- Ca4PdO6 (space group R-3c), -3.6% biaxial strain in the (0001) plane: PBE theoretical band gap 1.75 eV
- rh-indium oxide: PBE theoretical band gap 1.20 eV [measured: optical gap 3.7 eV (corundum (α))]